Simulation summary

GGA-PBE gives PdRuMn6N2 (P4/mmm, #123) (ε_biax = +0.75% in the (001) plane) (remark: doubtful) a strain normal to the (001) plane of -0.415 %. r²SCAN gives ordered Cd0.5Zn0.5Se (P-4m2, #115) (ε_biax = +3% in the (001) plane) a strain normal to the (001) plane of -3.941 %. GGA-PBEsol predicts that α-copper indium diselenide (ε_biax = +1.5% in the (001) plane) has a strain normal to the (001) plane of -2.022 %. r²SCAN gives GeSc2Se2Te2 (I-4m2, #119) (ε_biax = +1% in the (001) plane) a strain normal to the (001) plane of -0.299 %. r²SCAN gives Cu15Al4 (P4/mmm) (+1.5% biaxial strain in the (001) plane) a strain normal to the (001) plane of -2.083 %. GGA-PBEsol gives Ga2MnLa (P4/mmm, #123) (ε_biax = +2.4% in the (001) plane) a strain normal to the (001) plane of -1.583 %. GGA-PBE predicts that CaMnAsBi (I4/mmm, #139) (ε_biax = +1.5% in the (001) plane) has a strain normal to the (001) plane of -1.085 %. GGA-PBE predicts that ScAlN2 (P4/mmm) (-1% biaxial strain in the (001) plane) has a strain normal to the (001) plane of 0.724 %. r²SCAN gives TaRuSr2O6 (P4/mmm, #123) (ε_biax = +1.6% in the (001) plane) a strain normal to the (001) plane of -0.656 %. GGA-PBE predicts that SnHfTe4 (I-4, #82) (ε_biax = +1.2% in the (001) plane) has a strain normal to the (001) plane of -1.138 %. r²SCAN gives PtRu (P4/mmm, #123) (ε_biax = -1.6% in the (001) plane) a strain normal to the (001) plane of 1.730 %. GGA-PBE gives NbZrHfN3 (Imm2, #44) (ε_biax = -0.8% in the (001) plane) a strain normal to the (001) plane of 0.704 %.